compound, space group, system, measured, theory, calculated bandgap energy [eV]
RhPt4Al5, P4/m, "(110) surface, 19.1 Å film", -, HSE06, 0.00
Mg3Te2Se, Immm, -, -, HSE06, 1.14
FrCs2NbO4, I-42m, -, -, DD-RSH-CAM, 6.73
LaZr2Ga2, I4/mmm, "(100) surface, 8.5 Å film", -, HSE06, 0.00
La3Co3Sb(0001) surface, P6_3/m, 8.5 Å thick film, -, HSE06, 0.00
CuSiP2, I-42d, -, -, r2SCAN, 0.00
ordered BaN3Br0.5Cl0.5, Pm, -, -, mBEEF, 4.70
CaYRh2(110) surface, P4/mmm, 4.8 Å thick film, -, HSE03, 0.00
W3Al4, I4/mmm, -, -, SCAN, 0.00
SrZnGa, P6_3/mmc, -, -, HISS+SOC, 0.00
K2ZnF4, I4/mmm, "(100) surface, 10.2 Å film", -, HSE06, 6.14
V2CGe(11-20) surface, R3m, 7.4 Å thick film, "bulk V2CGe (MAX phase, P63/mmc): band gap 0 eV (a metal, no gap)", PBEsol, 0.00